DFT results

Crystal	Case	Theory	Remark	Result
amorphous SiO2 with 4.1 OH per nm²	reaction O-H* + Ru(PhEt)(Et-chd) → O-Ru(PhEt)(Et-chd·H)* (Ru(PhEt)(Et-chd) = (1-ethyl-1,4-cyclohexadiene)(ethylbenzene)ruthenium), 1.45 nm² cell	optB88-vdW//r2SCAN+rVV10	r2SCAN+rVV10 missed its lab check on barriers; a higher saddle may lie on the way; a lower path may exist; an approximate top, which may be no true saddle; one patch of a glass that a learned potential made; the slab has a lower form	transition-state energy (relative to the separated reactants) -1.17 eV
a-Al2O3 (7.2 OH/nm²)	reaction [C4H10O3P]* + Ru(tmm)(CO)3 → [C4H10O3P]Ru(tmm)(CO)2* + CO (Ru(tmm)(CO)3 = tricarbonyl(trimethylenemethane)ruthenium) at a full inhibitor layer of butylphosphonic acid (bound by BuPO3H2 + OH* → PC4H10O3* + H2O; 5.4 per nm²), 1.11 nm² periodic slab model	r2SCAN+rVV10	not checked against measurements; from a constrained structure, not a true saddle; one patch of a glass that a learned potential made; the reference layer relaxed to a lower form; the slab has a lower form	transition-state energy (relative to the separated reactants) 3.19 eV; activation barrier (from the adsorbed state) 3.76 eV
NH2/NH-terminated amorphous Si3N4 (4.3 NH2/nm², 4.3 NH/nm²)	reaction N-H* + MoCp2H2 → N-MoH2(C5H5)* + CpH (MoCp2H2 = bis(cyclopentadienyl)dihydridomolybdenum) at a full inhibitor layer of acetylacetone (enol) (bound by Hacac + NH2* → C5H7O2* + NH3; 3.4 per nm²), less one molecule per cell,, 1.16 nm² periodic slab model	rev-vdW-DF2//r2SCAN+rVV10	not checked against measurements; a spectator ligand has slipped on or left its metal; its edge-sharing tetrahedra may be unusually reactive; one patch of a glass that a learned potential made; the slab has a lower form	transition-state energy (relative to the separated reactants) 2.62 eV; activation barrier (from the adsorbed state) 3.29 eV; shift of the transition-state energy by the inhibitor (inhibited less uninhibited surface, each at its best site) 1.26 eV
bare TiN(100) slab	reaction [C2H2N3]* + Ru(tmm)(CO)3 → [C2H2N3]Ru(tmm)(CO)2* + CO (Ru(tmm)(CO)3 = tricarbonyl(trimethylenemethane)ruthenium) at a full inhibitor layer of 1,2,4-triazole (bound by triazole → C2H2N3* + ½ H2; 5.6 per nm²), 1.78 nm² periodic slab model	optB88-vdW//r2SCAN+rVV10	not checked against measurements; its electronic state is in doubt	transition-state energy (relative to the separated reactants) 0.41 eV; activation barrier (from the adsorbed state) 1.15 eV
bare W(110) slab	reaction Hf(NMe2)4 → C8H23HfN4* + H* (by C-H scission; Hf(NMe2)4 = tetrakis(dimethylamido)hafnium) at a full inhibitor layer of chlorotrimethylsilane (bound by SiMe3Cl → SiC3H9* + Cl*; 2.0 per nm²), 1.48 nm² periodic slab model	rev-vdW-DF2//r2SCAN+rVV10	not checked against measurements; the inhibitors move aside, over an unknown barrier	transition-state energy (relative to the separated reactants) 0.14 eV; activation barrier (from the adsorbed state) 0.97 eV; shift of the transition-state energy by the inhibitor (inhibited less uninhibited surface, each at its best site) 3.18 eV
a-TiO2 (4.1 OH/nm²)	reaction HfCl4 → HfCl4* (between the inhibitors) at a full inhibitor layer of 3-hexyne (bound by hexyne + H* → C6H11*; 2.7 per nm²), 1.46 nm² periodic slab model	rev-vdW-DF2//r2SCAN+rVV10	not checked against measurements; a lower path may exist; one patch of a glass that a learned potential made; the top may be a constrained point on the way into the layer	transition-state energy (relative to the separated reactants) -0.01 eV; activation barrier (from the adsorbed state) 1.57 eV
a-HfO2 (6.7 OH/nm²)	reaction Hf(NMe2)4 → HfC8H24N4(H)* (in which the surface's O-H bond parts, with what it took from the surface in brackets; Hf(NMe2)4 = tetrakis(dimethylamido)hafnium) at a full inhibitor layer of methoxytrimethylsilane (bound by SiMe3(OMe) + H* → SiC3H9* + CH4O; 2.5 per nm²), 1.19 nm² periodic slab model	rev-vdW-DF2//r2SCAN+rVV10	not checked against measurements; an unconfirmed saddle; one patch of a glass that a learned potential made	transition-state energy (relative to the separated reactants) -0.32 eV; activation barrier (from the adsorbed state) 0.38 eV; shift of the transition-state energy by the inhibitor (inhibited less uninhibited surface, each at its best site) 1.55 eV
bare Ru(0001) slab	reaction AlMe2(OiPr) → AlMe(OiPr)* + Me* (AlMe2(OiPr) = isopropoxodimethylaluminium) at a full inhibitor layer of butanethiol (bound by BuSH → C4H9S* + ½ H2; 5.7 per nm²), less one molecule per cell,, 1.57 nm² periodic slab model	rev-vdW-DF2//r2SCAN+rVV10	not checked against measurements; the top may be a constrained point on the way into the layer	transition-state energy (relative to the separated reactants) -0.18 eV